thiophene adsorbed on bare Ru(0001), adsorbed without dissociation, 0.99/nm²
functional: r²SCAN+rVV10
remark: at best metastable, as a reacted form is lower in r2SCAN+rVV10
shortest S(adsorbate)-Ru(surface) bond length: 2.35 Å
shortest C(adsorbate)-Ru(surface) bond length: 2.14 Å
maximum change in S–C bond length upon adsorption: 0.096 Å
largest change in C–C bond distance upon adsorption: 0.063 Å